Calculated properties

1. monoclinic HfO2 (P21/c), Ti on Hf's site next to Zr on Hf's site, charge -2, spin 1, about C1 symmetry, nucleus: O with 1 Zr at 1.96 Å, 1 Hf at 2.05 Å and 1 Ti at 2.14 Å, 2.14 Å from the atom with the most spin: HSE oxygen-17 hyperfine interaction tensor eigenvalue closest to zero 3.10 MHz, intermediate-magnitude principal value of the ¹⁷O hyperfine tensor 3.54 MHz, ¹⁷O HFC principal value A$_{ii}$ (greatest in magnitude) 4.09 MHz, A$_{iso}$^core(¹⁷O) -0.19 MHz
2. alpha-Al$_2$O$_3$, nearest-neighbor Ge$_{Al}$–Si$_{Al}$ pair, charge +1, spin 1/2, about C1 symmetry, nucleus: O with 3 Al at 1.85 to 1.97 Å and 1 Ge at 1.94 Å, 1.94 Å from the atom with the most spin: HSE (remark: this charge is never the stable one) oxygen-17 hyperfine interaction tensor eigenvalue closest to zero -115 MHz, intermediate-magnitude principal value of the ¹⁷O hyperfine tensor -115 MHz, ¹⁷O HFC principal value A$_{ii}$ (greatest in magnitude) -174 MHz, A$_{iso}$^core(¹⁷O) 14.2 MHz